{"formula": "2×1-reconstructed Si(001) with all other surface sites terminated by H", "case": "reaction SiF4(g) → SiF3* + F* (dissociative adsorption) at the two atoms of one dimer (bare Si and bare Si), periodic cell with a 2.36 nm² cross section", "xc": "transition-state theory on RPBE//r2SCAN+rVV10", "remark": "r2SCAN+rVV10 missed its lab check on barriers", "common logarithm of the reaction rate in s⁻¹ per open site under 1 Torr of reactant gas at 400 °C": -2.2, "common logarithm of the reaction rate in s⁻¹ per open site under 1 Torr of reactant gas at 600 °C": -1.1, "common logarithm of the reaction rate in s⁻¹ per open site under 1 Torr of reactant gas at 800 °C": -0.4, "common logarithm of the reaction rate in s⁻¹ per open site under 1 Torr of reactant gas at 1000 °C": 0.1}